{"formula": "HfTiCl6", "sg": "P-31m", "xc": "LDA", "remark": "doubtful: the k-mesh, or the interpolation on it, may be too coarse", "spin polarisation near the Fermi level [%]": 49.17, "largest spin moment on one atom [μB]": 0.507}
{"formula": "Zn4EuBaSi3Ge", "sg": "Amm2", "case": "1 + 1 superlattice", "xc": "PBEsol", "spin polarisation near the Fermi level [%]": 57.50, "largest spin moment on one atom [μB]": 6.807}